With r2SCAN + harmonic transition-state theory, we obtain for a regular Si–O bond near the interface in a HfO2/SiO2/Si(110) stack (1.0 Å into the amorphous SiO2 from interface 1, the upper (110) face of Si against SiO2, total charge 0, reaction: among the atoms of Si-O + HF, a step that breaks O-H and F-H and forms O-H, Si-F, O-Hf and Si-F) (remark: one path at one site in one model; a more direct path may be much lower; only H's modes are counted, with one too many at the saddle; no tunnelling; not checked against measurements) a kinetic isotope effect on the forward rate, hydrogen over deuterium (at 125 °C) of 1.4, a kinetic isotope effect on the forward rate, hydrogen over deuterium (at 400 °C) of 1.1, a kinetic isotope effect on the reverse rate, hydrogen over deuterium (at 125 °C) of 2.6 and a kinetic isotope effect on the reverse rate, hydrogen over deuterium (at 400 °C) of 1.7. With r2SCAN-D4/SMD//B3LYP-D4, we obtain for the aqueous cleavage of the Si-O bond of Si(OSiH3)(OH)2-OH (a cluster model of SiO2) by HO2⁻ (keeping its O-O bond) (3 further explicit waters, etchant at 1 mol/L, associative path) (remark: this method missed its lab check) a Gibbs energy of the reactant complex relative to the separated reactants (25 °C) of -22.0 kJ/mol, a Gibbs energy of the first transition state relative to the separated reactants (Si-O forms, 25 °C) of 13.4 kJ/mol, a Gibbs energy of the intermediate relative to the separated reactants (adduct, 25 °C) of 2.6 kJ/mol, a Gibbs energy of the second transition state relative to the separated reactants (Si-O breaks and H transfer, 25 °C) of 45.2 kJ/mol and a Gibbs energy of the product complex relative to the separated reactants (25 °C) of -2.3 kJ/mol.